With rigid-ion Morse (force field), we obtain for Ba3ZrTi2O9 (P4mm) (+1.2% uniaxial strain along [100]) (remark: doubtful) a strain energy per atom of 1.315 meV atom⁻¹ and a uniaxial tensile stress (negative in compression) of 2.535 GPa.

With PBEsol, we obtain for NiCuSn2 (P-3m1) a mass density of 8.559 g/cc, a nearest-neighbor distance averaged over all atoms of 2.556 Å, a lattice constant a of 3.999 Å, a c-axis lattice parameter of 5.038 Å and a mean distance d_avg of the 8 nearest atoms from the Ni site of 2.575 Å.

Experiment gives Si0.5Ge0.5 (alloy, amorphous) an optical gap of 1.43 eV (film, hydrogenated a-Si,Ge:H, about 50 at.% Ge, magnetron sputtered, Tauc plot). With GW (G₀W₀@PBE), we obtain for zinc-blende SiGe (+0.75% biaxial strain in the (001) plane) a theoretical bandgap of 0.9 eV.

Calculations on a 2D sheet of GeSnS2Se2 (+1.2% uniaxial strain along a shortest lattice vector) with HSEsol yield a theoretical bandgap of 1.1 eV.

With LDA, we obtain for Ba2TiRuO6 (P4/mmm) (remark: doubtful) a largest single-site spin moment (m_max) of 0.001 μB.

With PBE, we obtain for Bi2RuFeO6 (R3) (+3% uniaxial strain along [0001]) a theoretical bandgap of 0.0 eV.

Calculations on HfSi7C8 (P3m1) with PET-OMAD-S (machine-learned potential) yield an average volume per atom of 11 Å3/atom.

Calculations on TiCrO3 (R32) (+3% biaxial strain in the (0001) plane) with PBE yield an average volume per atom of 10 Å3/atom.